First-principles data

Q: What does DD-PBE0 on HSE06 geometries give for Co_La in hexagonal lanthana (charge 0, spin 2, about Cs symmetry, nucleus: O with 1 Co at 1.95 Å and 3 La at 2.48 to 2.53 Å, 1.95 Å from the atom with the most spin)?
A: The isotropic ¹⁷O hyperfine constant A_iso is -10.9 MHz, the anisotropic part b of the ¹⁷O hyperfine interaction (A∥ = a_iso + 2b) is 3.17 MHz, the quadrupolar coupling constant χ of oxygen-17 is -2.74 MHz and the local spin population from Voronoi analysis is 0.146 electrons.

Q: What does ωB97M-V//r2SCAN+rVV10 give for the etch reaction 1/2 Ga2O3(s) + 3 HCl(g) + 2 NMe3(g) → GaCl3(NMe3)2(g) + 1.5 H2O(g) of bulk Ga2O3 (C2/m) (remark: only r2SCAN+rVV10 has a lab check's verdict)?
A: The overall energy of reaction per atom etched is -2.39 eV.